First-principles data

- Sn2Ge2TeSe3 (space group Cm): PBE enthalpy of mixing ΔH_mix from the Pm end members SnGeTe2 and SnGeSe2 -2.344 meV/atom, highest Γ-point phonon frequency of the simulation cell 174.7 cm-1
- Sn2Ge2Te3Se (space group Cm): HSE06 (remark: doubtful: it includes the strain energy of another functional's geometry) enthalpy of mixing ΔH_mix from the Pm end members SnGeTe2 and SnGeSe2 3.808 meV/atom